Calculated properties

r2SCAN+rVV10 gives 1T-Ta2CS2 an E_form of -1.08 eV/atom.